First-principles data

Task: estimate the r2SCAN+rVV10 result for Li2IrF (P63/mmc).
Answer: shear modulus 66 GPa and Young modulus 170 GPa

Task: estimate the r2SCAN+rVV10 result for Ba6HfTe4S6 (P-3, no. 147).
Answer: mass density 5.26 g/cm3, energy relative to competing phases 65 meV atom⁻¹ and atomization energy per atom 4.82 eV atom⁻¹

Task: estimate the HSE result for YHSe (P-6m2, no. 187) (temperature: 300, grain: 20).
Answer: BTE-calculated κ_latt in the direction of easiest heat flow at 300 K (DFT-HSE06) 29.82 W/(m K), orientation-averaged phonon thermal conductivity at 300 K excluding phonon-isotope scattering (BTE with the HSE06 hybrid functional) 32.69 W/(m K), relative weight of the four-phonon channel in the scattering of phonons that carry heat, from HSE06-based Boltzmann transport at 300 K 12.1 %, Λ50 at 300 K (phonon BTE, HSE06) 55.6 nm, aa component of the lattice thermal conductivity tensor at 300 K (phonon Boltzmann equation, DFT-HSE06) 24.79 W/(m K) and bb component of the lattice thermal conductivity tensor at 300 K (BTE with HSE06 force constants) 24.79 W/(m K)

Q: What does r2SCAN+U give for HfVO3 (Pnma)?
A: The bulk modulus K is 147 GPa.